Computed values

Calculations on an O atom (neighbours Ga at 1.84 Å (which has 4 O), Ga at 1.85 Å (4 O), In at 2.25 Å (6 O); 2.57 Å from the defect) at interstitial H (charge -1; as H on metal; nearest metals Ga at 1.5 Å, Ga at 2.4 Å, Ga at 2.8 Å, Ga at 3.1 Å and Ga at 3.3 Å) in amorphous mixed oxide of indium, gallium and zinc in the atomic proportions 2:3:1 with HSE06 ΔSCF on r2SCAN geometries (remark: not checked against measurements; a learned potential made the glass; usually not the lowest form at this charge; includes a lasting rearrangement of the glass; without the cell's charged background, about 0.2 eV higher per unit of positive charge) yield a core-level O 1s binding-energy shift (relative to its element's mean in the defect-free film) of -0.22 eV. Calculations on a Ga atom (bonded to 4 O; 3.08 Å from the defect) at an O vacancy holding two H (charge 0; as two H on metals; the missing O was bonded to 2 Ga and 1 Zn; nearest metals Ga at 1.7 Å, Ga at 2.9 Å, Ga at 3.1 Å, Zn at 3.6 Å and Ga at 3.7 Å) in amorphous GaZnO_x (Ga/Zn = 1/1) with r2SCAN (remark: not checked against measurements; a learned potential made the glass; includes a lasting rearrangement of the glass; with the core hole its sign may differ) yield an initial-state Ga 1s binding-energy shift (relative to its element's mean in the defect-free film) of 0.44 eV and an initial-state Ga 1s binding-energy shift (relative to the same atom without the defect) of 0.32 eV. With r2SCAN ΔSCF, we obtain for an O atom (neighbours Ga at 1.87 Å (which has 5 O), In at 1.99 Å (5 O), In at 2.17 Å (6 O); 2.56 Å from the defect) at an O vacancy (charge +2; the missing O was bonded to 2 In and 2 Ga; nearest metals In at 2.2 Å, Ga at 2.3 Å, Ga at 2.4 Å, In at 2.7 Å and Ga at 3.3 Å) in amorphous-phase InGaZnO$_{4}$ (remark: not checked against measurements; a learned potential made the glass; without the cell's charged background, about 0.2 eV higher per unit of positive charge) a core-level O 1s binding-energy shift (relative to its element's mean in the defect-free film) of -0.24 eV. Calculations on O$_{2}$ on the TMM-covered Ru(10$\bar{1}$5) surface (2.2 TMM nm⁻²) (1.35 nm² cell, tmm: trimethylenemethane) with RPBE//rev-vdW-DF2 (remark: the same calculation in rev-vdW-DF2 missed its lab check on clean surfaces; the layer rearranges into a lower form than its reference; an adsorbed state may be short-lived; it may split as it lands; the search may have missed a lower arrangement of the layer) yield an adsorption energy (negative if bound) of -2.35 eV. With RPBE, we obtain for a single C atom adsorbed on Rh(100) (remark: not checked against measurements) an adsorption energy from the free atom (negative if bound) of -7.715 eV. Calculations on polar orthorhombic (Pca21) ZrO$_{2}$ with Lu on 6.25% of the cation sites and compensating vacancies on 1.56% of the O sites (polar-phase (001) in-plane lattice, ε$_{∥}$ = +2%, this phase in its lowest-energy epitaxial orientation, single quasirandom Zr$_{30}$Lu$_{2}$O$_{63}$ supercell) with r2SCAN+rVV10 (remark: not checked against measurements) yield a shortest edge of the pseudocubic cell of 5.012 Å, a middle edge of the pseudocubic cell of 5.172 Å and a longest edge of the pseudocubic cell of 5.380 Å. Calculations on the ligand transfer F* + SiBr4 → Br* + SiFBr3, which hands Br to a top Al atom (originally bonded to 6 F) on (01$\bar{1}$2) surface of α-AlF$_{3}$ at its hexacoordinate site (1.92 nm² supercell) with HSE06-D3(BJ)//r2SCAN+rVV10 (remark: not checked against measurements) yield an adsorption energy before reaction (negative if bound) of -0.66 eV, a reaction energy (from the separated reactants to the separated products) of -0.17 eV, a reaction energy (from the separated reactants to the adsorbed products, before desorption) of -0.77 eV and a desorption energy of the gaseous product of 0.60 eV. With harmonic transition-state theory on rev-vdW-DF2, we obtain for the surface reaction Hf(NH$_{3}$)Br(ads) → Hf(HBr)(NH$_{2}$)(ads) on HfN(100) with Hf/N termination (remark: this method missed its lab check on barriers; the path's real top is probably higher; only an estimate, as no saddle converged; a reactant or product has no intact minimum) a log10 of the forward rate constant in s⁻¹ (200 °C) of -3.8, a log10 of the forward rate constant in s⁻¹ (300 °C) of -0.9 and a log10 of the forward rate constant in s⁻¹ (400 °C) of 1.1.